First-principles data

## LiTiO2 in Pmc21
DFT (r2SCAN) results
bulk modulus B: 134 GPa

## Li5Ti8O16 in No. 1
DFT (r2SCAN) results
bulk modulus B: 166 GPa